Simulation summary

We ran PBEsol on a (010) film of Ag3O4 (about 9 Å thick, with S for the outermost O) and found that its density of states within about 0.2 eV of the Fermi energy is 0.420 states/eV per atom.